DFT results

When ZrIrBi (#216) is calculated with r²SCAN+rVV10, the bulk modulus is 151 GPa.